- AlN(10-10), with one NH2 on each top Al and one H on each top N, surface N atom (bonded to 2 H and Al, and to Zn of the adsorbate; donating an H bond to N; level with the adsorbate-free surface's top heavy atom) beside the adsorbed product of the step N-H* + ZnEt2 → N-ZnEt* + C2H6, coverage 1.08 per nm²: PBEsol ΔSCF on r2SCAN+rVV10 geometries (remark: its lab check passed, but had no case like this; the product may have lower forms) N 1s BE (vs. E_vac of the adsorbate-free surface, one-point calibration to experiment) 402.48 eV, binding energy offset of the nitrogen 1s photoemission peak from the substrate's own peak 1.53 eV
- hydroxylated (-111) surface of monoclinic ZrO2 with 4.5 bridging OH groups per nm², N atom (bonded to 2 C and Si; accepting an H bond from O) of intact adsorbed SiH2(NEt2)2, adsorption density 0.75 nm⁻²: PBEsol ΔSCF on r2SCAN+rVV10 geometries (remark: its lab check passed, but had no case like this; a bond of the surface opens) N 1s BE (vs. E_vac of the adsorbate-free surface, one-point calibration to experiment) 403.05 eV
- clean (100)-oriented TiN surface, surface N atom (bonded to 5 Ti, and to Al of the adsorbate; 0.2 Å above the adsorbate-free surface's top heavy atom) beside intact adsorbed AlMeCl2, adsorption density 0.86 nm⁻²: PBEsol ΔSCF on r2SCAN+rVV10 geometries (remark: its lab check passed, but had no case like this) N 1s core-level binding energy relative to EF (calibrated against one experimental peak) 397.45 eV, binding energy offset of the nitrogen 1s photoemission peak from the substrate's own peak 0.02 eV
- bare C54-TiSi2(001), N atom (bonded to 2 C and Sn; one of 2 alike) of intact adsorbed Sn(NMe2)4, coverage 0.64 per nm²: r2SCAN ΔSCF on r2SCAN+rVV10 geometries (remark: its lab check passed, but had no case like this; the thin slab distorts; the surface is metastable, as it has a lower form; partly dissociated, with a bond stretched by over 18%; at best metastable, as a reacted form is lower) N 1s core-level binding energy relative to EF (calibrated against one experimental peak) 397.81 eV